ωB97M-V//r²SCAN+rVV10 gives the reaction O-H* + TiBr4 → O-TiBr3* + HBr on methylated a-SiO2 (SiOCH model) with 2.8 Si-CH3 and 1.4 OH per nm² (lateral cell area: 1.45 nm²) (remark: not checked against measurements; one patch of a glass that a learned potential made; the slab may have a lower form) a final-state energy with products adsorbed, relative to reactants at infinite separation of -0.66 eV, a reaction energy including product desorption, relative to the separated reactants of -0.34 eV, a ΔE_r for non-interacting reactants going to non-interacting products, with the surface annealed of -0.45 eV and a gaseous product desorption energy of 0.33 eV.

rev-vdW-DF2 predicts that the dissociation step *CH3C → *CH3 + *C on the (100) facet of TiN terminated by both N and Ti (remark: not checked against measurements) has an energy change of the surface reaction, each species adsorbed on its own of 0.88 eV.

rev-vdW-DF2//r²SCAN+rVV10 gives the reaction MoCl5 → MoCl4* + Cl* at a full inhibitor layer of butylphosphonic acid (bound by BuPO3H2 + OH* → PC4H10O3* + H2O; 3.4 per nm²) on non-crystalline TiO2 with 4.1 surface OH groups per square nanometer (lateral cell area: 1.46 nm²) (remark: not checked against measurements; a product has no bond to the surface, and might desorb; a surface atom is drawn up, over an unknown barrier; one patch of a glass that a learned potential made) a final-state energy with products adsorbed, relative to reactants at infinite separation of -0.82 eV.

rev-vdW-DF2//r²SCAN+rVV10 predicts that the reaction H2O(g) → OH* + H* (dissociative adsorption) at neighbouring atoms of two dimers in one row (bare Ge and bare Ge) on clean Si(001) 2×1 (2.36 nm² slab cell) (remark: not checked against measurements; a state with two lone dangling bonds may have a lower, spin-polarized form) has an energy of reaction, from isolated reactants to product of -0.67 eV.